karrooite (MgTi2O5) (Cmcm), Co substituting for Ti, 1 in 12
functional: r2SCAN+rVV10
net spin moment of the cell: 5 μB
largest spin moment on one atom: 3.156 μB

KYRuH6 (F-43m), Sr substituting for K, 1 in 8
functional: DFT (r2SCAN)
remark: doubtful: the moment doesn't fit the electron count, so bands are partly filled on this k-mesh
net spin moment of the cell: 0.778 μB
largest spin moment on one atom: 0.041 μB

monoclinic TaCsP₂O₈ (C2/m), silicon-on-phosphorus substitution (Si_P), 1/6 substitution
functional: DFT (r2SCAN)
net spin moment of the cell: 1 μB
largest spin moment on one atom: 0.693 μB

rhombohedral AlGa₂B₂As₅ (R3m), neutral vacancy on the arsenic sublattice (V_As) (next to 4 B), simulation box of 30 atoms
functional: r2SCAN+D3(BJ)
remark: doubtful: the moment doesn't fit the electron count, so bands are partly filled on this k-mesh
net spin moment of the cell: 1.75 μB
largest spin moment on one atom: 0.297 μB

triclinic CaGe₂O₅, tantalum-on-calcium substitution (Ta_Ca), 1/4 substitution
functional: SCAN+rVV10
net spin moment of the cell: 1 μB
largest spin moment on one atom: 0.229 μB

monoclinic CoLi₂GeS₄ (Pc), tellurium-on-sulfur substitution (Te_S) (site 1 of 4), 1/16 substitution
functional: optPBE-vdW
net spin moment of the cell: 12 μB
largest spin moment on one atom: 2.277 μB

orthorhombic copper(II) tantalate (Imm2), titanium-on-tantalum substitution (Ti_Ta), 1/8 substitution
functional: DFT-PBEsol
net spin moment of the cell: 3 μB
largest spin moment on one atom: 0.575 μB

monoclinic strontium fluoroberyllate (P2₁/c), gallium-on-beryllium substitution (Ga_Be), 1/8 substitution
functional: DFT (r2SCAN)
net spin moment of the cell: 1 μB